HSE06 gives Sr2EuUO6 (P21/c, no. 14) a computed least direct gap of 1.55 eV.